Computed values

According to r2SCAN+U, palladium vanadium oxide (PdVO3) (P-1) has a shear modulus of 65 GPa and an E-modulus of 171 GPa.

According to r2SCAN meta-GGA, calcium ruthenium oxide (Ca4Ru6O19) (I23) has a shear modulus of 44 GPa and an E-modulus of 117 GPa.

According to r2SCAN meta-GGA, magnesium zinc oxide (Mg2ZnO3) (P-3m1) has a shear modulus of 104 GPa and an E-modulus of 261 GPa.

At the r2SCAN meta-GGA level, PrAgAl2 intermetallic (R-3m) shows a shear modulus of 43 GPa and an E-modulus of 110 GPa.

At the r2SCAN meta-GGA level, calcium zinc oxide (CaZnO2) (Pna2_1) shows a shear modulus of 20 GPa and an E-modulus of 56 GPa.

According to r2SCAN+U, Sr2Cu(PO4)2 (C2/m) has a shear modulus of 31.1 GPa and an E-modulus of 81.9 GPa.

At the r2SCAN+D4 level, Ge2SiP3 (C2/m) shows a shear modulus of 26 GPa and an E-modulus of 61 GPa.

According to DFT (PBEsol), Sr11In3Ga4 intermetallic (Fm-3m) has a shear modulus of 15 GPa and an E-modulus of 38 GPa.

According to r2SCAN+rVV10, silver tantalum tungsten oxide (AgTaWO6) (R3) has a shear modulus of 31 GPa and an E-modulus of 86 GPa.

At the r2SCAN meta-GGA level, Mn4Ta2O9 (P-3c1) shows a shear modulus of 54 GPa and an E-modulus of 146 GPa.

At the r2SCAN+rVV10 level, BiSb3Te3 (R3m) shows a shear modulus of 22 GPa and an E-modulus of 54 GPa.

According to r2SCAN meta-GGA, Ti5Os intermetallic (C2/m) has a shear modulus of 75 GPa and an E-modulus of 192 GPa.

According to r2SCAN meta-GGA, V4CrOs (P3m1) has a shear modulus of 92 GPa and an E-modulus of 241 GPa.

At the r2SCAN meta-GGA level, Ti5ON4 (I4/m) shows a shear modulus of 179 GPa and an E-modulus of 442 GPa.

At the r2SCAN meta-GGA level, FeSn4 (P4/mmm) shows a shear modulus of 37 GPa and an E-modulus of 91 GPa.

At the r2SCAN+rVV10 level, barium mercury sulfide (Ba2HgS3) (Pnma) shows a shear modulus of 26 GPa and an E-modulus of 65 GPa.